Computed values

| Formula | Space group | Case | Theory | Density of electronic states g(E) within roughly 0.2 eV on either side of the Fermi level [states/eV per atom] |
|---|---|---|---|---|
| Sr2TcO4 | I4/mmm | (001) surface, 6.4 Å film | PBEsol | 0.362 |